Mg2SbAsTe4Br2 (space group Cm) / GAM / atomic volume 35.5 Å^3/atom